r2SCAN meta-GGA run on (111) diamond cubic Si surface [No. 227], film thickness: 6.3 Å, termination: H finished: electron affinity = 3.43 eV
PBE+D3(BJ) run on AlBr3 [No. 12], free-standing 2D crystal, 1L finished: electron affinity = 3.00 eV
HSE06 hybrid DFT run on Sn2GeS2Se3Te, free-standing 2D crystal finished: computed band gap = 0.00 eV
DFT (PBE) run on FeNi6 [No. 166], manganese dopant on a nickel site (site 1 of 3), 16.7% Mn-doped (remark: doubtful) finished: lattice constant a = 2.487 Å, lattice constant c = 42.82 Å, mean distance from the doped site to its 12 nearest neighbours = 2.483 Å, change in volume per atom = -0.737 %